First-principles data

Task: estimate the optB88-vdW result for Ca2LaNbO6 [R3] (at 16 GPa).
Answer: calculated E_gap 3.76 eV